Computed values

vdW-DF predicts that YCuC (P42/mmc) has a calculated band gap of 0.00 eV.